Simulation summary

Within PBEsol, from the optical spectrum, CaN₄ [Pnma, #62] (wavelength: 532, thickness: 10) is found to have a Drude plasma frequency of 2.13 eV.
Within r2SCAN, from the optical spectrum, TiW₄ [R-3m, #166] is found to have a Drude plasma frequency of 5.30 eV.
Within r2SCAN, from the optical spectrum, AlCuPd₂Zn₂ [P4/mmm, #123] is found to have a Drude plasma frequency of 7.71 eV.
AlMn₂ [I4/mmm, #139] was studied in r2SCAN, from the optical spectrum, where its Drude plasma frequency equals 4.06 eV.
CaMoO₃ [Pnma, #62] was studied in r2SCAN, from the optical spectrum, where its Drude plasma frequency equals 2.34 eV.
Within r2SCAN+rVV10, from the optical spectrum, SSc [P6₃/mmc, #194] is found to have a Drude plasma frequency of 3.99 eV.
Al₄NaO₂₇Re₄W₃ [P2₁, #4] (wavelength: 633, thickness: 10) was studied in r2SCAN, from the optical spectrum, where its Drude plasma frequency equals 3.48 eV.
Within r2SCAN+rVV10, from the optical spectrum, VC [P63/mmc] is found to have a Drude plasma frequency of 3.44 eV.
Within PBEsol, from the optical spectrum, V2CoNi [P4/mmm] (wavelength: 1000, thickness: 10) is found to have a Drude plasma frequency of 6.00 eV.
Zr9S2 [P21/c] (wavelength: 633, thickness: 10) was studied in PBEsol, from the optical spectrum, where its Drude plasma frequency equals 1.73 eV.
Within r2SCAN, from the optical spectrum, MnSc4Zr3N8 [R-3m] (wavelength: 633, thickness: 10) is found to have a Drude plasma frequency of 4.36 eV.
K₁₂O₆Ta [R-3, #148] was studied in r2SCAN, from the optical spectrum, where its Drude plasma frequency equals 1.80 eV.
spinel MgS₄Zr₂ was studied in r2SCAN, from the optical spectrum, where its Drude plasma frequency equals 3.20 eV.
BrGaHf₃InN₃Se [P-3, #147] (wavelength: 633, thickness: 10) was studied in r2SCAN+rVV10, from the optical spectrum, where its Drude plasma frequency equals 3.73 eV.
Within r2SCAN, from the optical spectrum, Zr3N2 [Immm] is found to have a Drude plasma frequency of 4.30 eV.
Ge4O7F [Imm2] was studied in r2SCAN, from the optical spectrum, where its Drude plasma frequency equals 3.29 eV.